Compound & Symmetry & Case & Method & Remark & ω$_{max}$(Γ) [cm^-1] \\
\hline
Mg$_{3}$CdO$_{4}$ & Pmmm, no. 47 & - & PBEsol & without LO-TO splitting & 570 \\
RhSn2 & I4/mcm & - & PBEsol & without LO-TO splitting & 234 \\
Tl$_{2}$H$_{2}$I$_{3}$Br & Fmm2, no. 42 & -1% biaxial strain in the (001) plane & r2SCAN & without LO-TO splitting & 1240 \\
Ba$_{4}$As & Pm$\bar{3}$m, no. 221 & - & SevenNet-0 (machine-learned potential) & without LO-TO splitting & 102 \\